Calculations on lead cadmium osmium oxide (Pb₂CdOsO₆) in P2₁/c with r2SCAN yield a net spin moment of 0.20 μ_B/atom. With r2SCAN, we obtain for cadmium rhenium fluoride (CdReF₆) in R-3 a nearest-neighbour Re–F distance of 1.96 angstrom and a nearest-neighbour Cd–F distance of 2.23 angstrom. With r2SCAN, we obtain for Ca₂IrGa₁₂ intermetallic in P4/mmm a density of states at the Fermi energy including spin-orbit interaction of 0.29 per eV per atom. With r²SCAN+rVV10, we obtain for C₆H₁₁Cl₃O₂ in P2₁ a calculated minimum vertical gap between the valence and conduction bands of 5.98 eV.